Calculated properties

formula	symmetry	functional	remark	formation energy [eV/atom]	experimental value
CoNi₃GeSi₃	Pm	LDA	-	-0.6	-
AgCuCoSn	F-43m	LDA	doubtful: it includes the strain energy of another functional's geometry	0.2	-
GaAlBP₃	P6₃mc	optB88-vdW	doubtful: it includes the strain energy of another functional's geometry	0.1	-
ordered SnSe₀.₅Te₀.₅	P4/mmm	MACE-MPA-0 (machine-learned potential)	-	-0.3	-
Ca3NbCAs2	P-6m2	GGA-PBEsol	-	-0.4	-
Na₂CaZrO₄	P1	MACE-MPA-0+D3(BJ) (machine-learned potential)	-	-2.8	-
In₂AuSb₃	Cc	PET-OMat-S (machine-learned potential)	-	0.0	-
InGaSSe	R3m	PBE+D3(BJ)	-	-0.5	-
Sr₄Hf₃O₁₀	I4/mmm	SevenNet-0 (machine-learned potential)	-	-3.3	-
Mg₆SSe₃Te₂	P3m1	PET-OMat-S+D3(BJ) (machine-learned potential)	-	-1.1	-
rutile-type zirconium(IV) oxide	-	SCAN	doubtful: it includes the strain energy of another functional's geometry	-3.8	ZrO2 (monoclinic, P21/c): formation enthalpy -1100.6 kJ/mol (298 K)
Sb₂S₂Te	I4/mmm	PET-OMat-S (machine-learned potential)	-	0.0	-